Crystal, Case, Theory, Remark, Result
H_i in the interface region of Al2O3 on In-terminated InP(001), "0.5 Å into the amorphous Al2O3 from interface 2, the lower cation-terminated (001) face of InP against Al2O3, bonded to 1 O at charge +1", TASK, one site in one model; shallow levels aren't counted; includes a wider rearrangement of the stack, stable charge state across the InP band gap 1 e
bixbyite indium sesquioxide, "Ir_{In} center, S6-symmetric In site, charge +1, 1 unpaired electron", r2SCAN meta-GGA, -, Ir self-force constant along the softest principal axis 27.9 eV/Å²; Ir self-force constant in the principal direction of intermediate stiffness 38.4 eV/Å²; largest eigenvalue of the on-site force-constant matrix of Ir 40.4 eV/Å²